First-principles data

Formula; System; Theory; Remark; Nearest-neighbor Se–Ge distance (4 Ge atoms) [Å]
Ge; substitutional selenium, charge-neutral; HSE06; rough, as its electronic state depends on the k-points; 2.60